Relaxed structures from a DFT study of cyclo[C(CH2CO)CHCHCHCH] adsorbed on Ir(100)

They can include metastable forms and reference structures, such as a clean host or a free molecule. Learned potentials proposed many of the starting structures, and made any amorphous part.

A slab (C7H6Ir80O), relaxed in rev-vdW-DF2 with the first 48 atoms held:
94
Lattice="10.9144 0 0 0 10.9144 0 0 0 25" pbc="T T F"
Ir 0 0 6
Ir 2.729 0 6
Ir 5.457 0 6
Ir 8.186 0 6
Ir 0 2.729 6
Ir 2.729 2.729 6
Ir 5.457 2.729 6
Ir 8.186 2.729 6
Ir 0 5.457 6
Ir 2.729 5.457 6
Ir 5.457 5.457 6
Ir 8.186 5.457 6
Ir 0 8.186 6
Ir 2.729 8.186 6
Ir 5.457 8.186 6
Ir 8.186 8.186 6
Ir 1.364 1.364 7.929
Ir 4.093 1.364 7.929
Ir 6.822 1.364 7.929
Ir 9.55 1.364 7.929
Ir 1.364 4.093 7.929
Ir 4.093 4.093 7.929
Ir 6.822 4.093 7.929
Ir 9.55 4.093 7.929
Ir 1.364 6.822 7.929
Ir 4.093 6.822 7.929
Ir 6.822 6.822 7.929
Ir 9.55 6.822 7.929
Ir 1.364 9.55 7.929
Ir 4.093 9.55 7.929
Ir 6.822 9.55 7.929
Ir 9.55 9.55 7.929
Ir 0 0 9.859
Ir 2.729 0 9.859
Ir 5.457 0 9.859
Ir 8.186 0 9.859
Ir 0 2.729 9.859
Ir 2.729 2.729 9.859
Ir 5.457 2.729 9.859
Ir 8.186 2.729 9.859
Ir 0 5.457 9.859
Ir 2.729 5.457 9.859
Ir 5.457 5.457 9.859
Ir 8.186 5.457 9.859
Ir 0 8.186 9.859
Ir 2.729 8.186 9.859
Ir 5.457 8.186 9.859
Ir 8.186 8.186 9.859
Ir 1.368 1.368 11.808
Ir 4.088 1.359 11.822
Ir 6.834 1.353 11.802
Ir 9.557 1.361 11.83
Ir 1.348 4.096 11.822
Ir 4.074 4.088 11.837
Ir 6.82 4.094 11.819
Ir 9.543 4.093 11.822
Ir 1.357 6.836 11.796
Ir 4.104 6.808 11.825
Ir 6.798 6.795 11.847
Ir 9.533 6.832 11.806
Ir 4.095 9.547 11.818
Ir 6.826 9.537 11.806
Ir 1.364 9.559 11.827
Ir 9.554 9.555 11.828
Ir 8.168 2.724 13.636
Ir 2.69 5.501 13.62
Ir 8.198 5.455 13.642
Ir 10.9 5.488 13.63
Ir -0.001 8.176 13.639
Ir 2.729 8.177 13.635
Ir 5.455 8.203 13.645
Ir 8.184 8.188 13.64
Ir 5.482 10.902 13.629
Ir 8.175 10.908 13.642
Ir 0.033 0.017 13.702
Ir 2.74 0 13.681
Ir 5.471 2.705 13.675
Ir 10.898 2.727 13.674
Ir 2.735 2.778 13.742
Ir 5.462 5.489 13.745
C 4.837 3.318 15.441
C 2.275 0.567 15.696
C 0.768 0.655 15.656
C 0.414 2.113 15.69
O 4.981 4.545 15.718
C 2.795 1.964 15.808
C 1.673 2.865 15.784
H 1.715 3.893 16.146
H 10.465 2.433 16.283
H 2.727 10.713 16.336
H 0.222 10.901 16.335
C 4.142 2.364 16.409
H 4.773 1.468 16.523
H 4.006 2.844 17.394

A slab (C7H6Ir80O), relaxed in rev-vdW-DF2 with the first 48 atoms held:
94
Lattice="10.9144 0 0 0 10.9144 0 0 0 25" pbc="T T F"
Ir 0 0 6
Ir 2.729 0 6
Ir 5.457 0 6
Ir 8.186 0 6
Ir 0 2.729 6
Ir 2.729 2.729 6
Ir 5.457 2.729 6
Ir 8.186 2.729 6
Ir 0 5.457 6
Ir 2.729 5.457 6
Ir 5.457 5.457 6
Ir 8.186 5.457 6
Ir 0 8.186 6
Ir 2.729 8.186 6
Ir 5.457 8.186 6
Ir 8.186 8.186 6
Ir 1.364 1.364 7.929
Ir 4.093 1.364 7.929
Ir 6.822 1.364 7.929
Ir 9.55 1.364 7.929
Ir 1.364 4.093 7.929
Ir 4.093 4.093 7.929
Ir 6.822 4.093 7.929
Ir 9.55 4.093 7.929
Ir 1.364 6.822 7.929
Ir 4.093 6.822 7.929
Ir 6.822 6.822 7.929
Ir 9.55 6.822 7.929
Ir 1.364 9.55 7.929
Ir 4.093 9.55 7.929
Ir 6.822 9.55 7.929
Ir 9.55 9.55 7.929
Ir 0 0 9.859
Ir 2.729 0 9.859
Ir 5.457 0 9.859
Ir 8.186 0 9.859
Ir 0 2.729 9.859
Ir 2.729 2.729 9.859
Ir 5.457 2.729 9.859
Ir 8.186 2.729 9.859
Ir 0 5.457 9.859
Ir 2.729 5.457 9.859
Ir 5.457 5.457 9.859
Ir 8.186 5.457 9.859
Ir 0 8.186 9.859
Ir 2.729 8.186 9.859
Ir 5.457 8.186 9.859
Ir 8.186 8.186 9.859
Ir 1.374 1.366 11.822
Ir 4.098 1.366 11.825
Ir 6.838 1.36 11.81
Ir 9.563 1.357 11.812
Ir 1.362 4.096 11.818
Ir 4.085 4.113 11.796
Ir 6.81 4.095 11.823
Ir 9.532 4.073 11.829
Ir 1.362 6.826 11.818
Ir 4.09 6.821 11.843
Ir 6.799 6.808 11.836
Ir 9.548 6.825 11.806
Ir 4.085 9.544 11.804
Ir 6.82 9.546 11.808
Ir 1.357 9.553 11.803
Ir 9.535 9.562 11.829
Ir 0.004 2.727 13.638
Ir 8.207 5.47 13.636
Ir 10.898 5.459 13.632
Ir 0.001 8.186 13.637
Ir 2.718 8.212 13.637
Ir 5.451 8.228 13.642
Ir 8.185 8.168 13.636
Ir 0.018 10.91 13.635
Ir 2.731 10.899 13.639
Ir 5.476 0.002 13.717
Ir 2.739 2.742 13.68
Ir 5.471 2.73 13.721
Ir 8.231 2.773 13.688
Ir 2.703 5.451 13.677
Ir 5.474 5.48 13.75
Ir 8.217 10.847 13.691
C 6.211 1.303 15.111
O 7.587 1.312 15.223
C 4.782 3.099 15.736
C 3.306 3.335 15.68
C 3.103 4.826 15.692
C 5.439 4.418 15.807
C 4.441 5.446 15.791
H 6.447 4.546 16.202
H 4.59 6.445 16.199
C 5.441 1.843 16.319
H 2.672 2.727 16.34
H 2.283 5.233 16.294
H 4.678 1.124 16.652
H 6.121 2.07 17.157

A slab (C7H6Ir80O), relaxed in rev-vdW-DF2 with the first 48 atoms held:
94
Lattice="10.9144 0 0 0 10.9144 0 0 0 25" pbc="T T F"
Ir 0 0 6
Ir 2.729 0 6
Ir 5.457 0 6
Ir 8.186 0 6
Ir 0 2.729 6
Ir 2.729 2.729 6
Ir 5.457 2.729 6
Ir 8.186 2.729 6
Ir 0 5.457 6
Ir 2.729 5.457 6
Ir 5.457 5.457 6
Ir 8.186 5.457 6
Ir 0 8.186 6
Ir 2.729 8.186 6
Ir 5.457 8.186 6
Ir 8.186 8.186 6
Ir 1.364 1.364 7.929
Ir 4.093 1.364 7.929
Ir 6.822 1.364 7.929
Ir 9.55 1.364 7.929
Ir 1.364 4.093 7.929
Ir 4.093 4.093 7.929
Ir 6.822 4.093 7.929
Ir 9.55 4.093 7.929
Ir 1.364 6.822 7.929
Ir 4.093 6.822 7.929
Ir 6.822 6.822 7.929
Ir 9.55 6.822 7.929
Ir 1.364 9.55 7.929
Ir 4.093 9.55 7.929
Ir 6.822 9.55 7.929
Ir 9.55 9.55 7.929
Ir 0 0 9.859
Ir 2.729 0 9.859
Ir 5.457 0 9.859
Ir 8.186 0 9.859
Ir 0 2.729 9.859
Ir 2.729 2.729 9.859
Ir 5.457 2.729 9.859
Ir 8.186 2.729 9.859
Ir 0 5.457 9.859
Ir 2.729 5.457 9.859
Ir 5.457 5.457 9.859
Ir 8.186 5.457 9.859
Ir 0 8.186 9.859
Ir 2.729 8.186 9.859
Ir 5.457 8.186 9.859
Ir 8.186 8.186 9.859
Ir 1.356 1.36 11.813
Ir 4.085 1.364 11.829
Ir 6.809 1.377 11.837
Ir 9.544 1.359 11.81
Ir 1.365 4.092 11.823
Ir 4.101 4.086 11.815
Ir 6.825 4.106 11.829
Ir 9.553 4.095 11.806
Ir 1.363 6.815 11.822
Ir 4.093 6.817 11.833
Ir 6.82 6.831 11.827
Ir 9.555 6.827 11.807
Ir 1.36 9.544 11.812
Ir 4.09 9.545 11.824
Ir 6.82 9.555 11.829
Ir 9.543 9.551 11.816
Ir 8.191 0.002 13.644
Ir 8.218 2.731 13.632
Ir 10.9 2.725 13.634
Ir 8.212 5.467 13.637
Ir 10.903 5.456 13.639
Ir 2.714 8.19 13.641
Ir 8.19 8.186 13.64
Ir 10.912 8.185 13.637
Ir 2.698 10.895 13.635
Ir 10.908 10.913 13.635
Ir 5.439 0.003 13.709
Ir 2.718 2.722 13.664
Ir 5.495 2.703 13.733
Ir 2.738 5.428 13.694
Ir 5.453 5.469 13.686
Ir 5.458 8.19 13.65
C 3.345 4.692 15.649
C 5.037 0.02 15.706
C 3.252 3.186 15.668
C 4.802 5.041 15.695
C 4.647 2.645 15.76
C 5.547 3.78 15.769
H 6.569 3.73 16.145
H 2.488 2.732 16.312
H 2.673 5.236 16.326
H 5.125 5.9 16.293
O 4.974 9.893 16.328
C 4.984 1.356 16.478
H 6.005 1.439 16.894
H 4.3 1.203 17.331

A slab (C7H6Ir80O), relaxed in rev-vdW-DF2 with the first 48 atoms held:
94
Lattice="10.9144 0 0 0 10.9144 0 0 0 25" pbc="T T F"
Ir 0 0 6
Ir 2.729 0 6
Ir 5.457 0 6
Ir 8.186 0 6
Ir 0 2.729 6
Ir 2.729 2.729 6
Ir 5.457 2.729 6
Ir 8.186 2.729 6
Ir 0 5.457 6
Ir 2.729 5.457 6
Ir 5.457 5.457 6
Ir 8.186 5.457 6
Ir 0 8.186 6
Ir 2.729 8.186 6
Ir 5.457 8.186 6
Ir 8.186 8.186 6
Ir 1.364 1.364 7.929
Ir 4.093 1.364 7.929
Ir 6.822 1.364 7.929
Ir 9.55 1.364 7.929
Ir 1.364 4.093 7.929
Ir 4.093 4.093 7.929
Ir 6.822 4.093 7.929
Ir 9.55 4.093 7.929
Ir 1.364 6.822 7.929
Ir 4.093 6.822 7.929
Ir 6.822 6.822 7.929
Ir 9.55 6.822 7.929
Ir 1.364 9.55 7.929
Ir 4.093 9.55 7.929
Ir 6.822 9.55 7.929
Ir 9.55 9.55 7.929
Ir 0 0 9.859
Ir 2.729 0 9.859
Ir 5.457 0 9.859
Ir 8.186 0 9.859
Ir 0 2.729 9.859
Ir 2.729 2.729 9.859
Ir 5.457 2.729 9.859
Ir 8.186 2.729 9.859
Ir 0 5.457 9.859
Ir 2.729 5.457 9.859
Ir 5.457 5.457 9.859
Ir 8.186 5.457 9.859
Ir 0 8.186 9.859
Ir 2.729 8.186 9.859
Ir 5.457 8.186 9.859
Ir 8.186 8.186 9.859
Ir 1.354 1.378 11.825
Ir 4.1 1.35 11.796
Ir 6.839 1.354 11.806
Ir 9.573 1.391 11.847
Ir 1.383 4.098 11.837
Ir 4.109 4.089 11.822
Ir 6.829 4.093 11.822
Ir 9.552 4.092 11.819
Ir 1.369 6.827 11.822
Ir 4.089 6.818 11.808
Ir 6.814 6.824 11.83
Ir 9.538 6.833 11.802
Ir 4.093 9.541 11.828
Ir 6.818 9.545 11.828
Ir 1.362 9.553 11.818
Ir 9.545 9.563 11.806
Ir 2.728 0.009 13.634
Ir 5.458 0.009 13.639
Ir 2.767 2.685 13.62
Ir 5.471 2.698 13.63
Ir 8.174 2.731 13.642
Ir 8.203 5.462 13.636
Ir 8.197 8.192 13.642
Ir 10.889 8.198 13.629
Ir 0.002 10.897 13.645
Ir 8.187 10.913 13.64
Ir 10.91 2.697 13.745
Ir 2.722 5.408 13.741
Ir 5.473 5.459 13.674
Ir 10.9 5.481 13.675
Ir 2.717 8.185 13.681
Ir 5.424 8.168 13.702
C 0.616 4.869 15.442
O 0.474 3.643 15.72
C 5.041 6.07 15.69
C 4.689 7.529 15.656
C 3.181 7.619 15.696
C 3.779 5.32 15.784
C 2.659 6.223 15.808
H 3.736 4.292 16.147
H 5.902 5.748 16.285
H 5.235 8.196 16.336
H 2.73 8.388 16.336
C 1.311 5.824 16.409
H 0.681 6.72 16.523
H 1.446 5.344 17.394
